Calculated properties

* AlInGa₄Te₃S₃ in Cm: rev-vdW-DF2 effective mass of electrons 0.30 m_e
* silicon carbide in P4₂/mnm: WC effective mass of electrons 0.36 m_e; vs experimental value: SiC (phase not stated): electron mass = 0.6 m_e (mean value)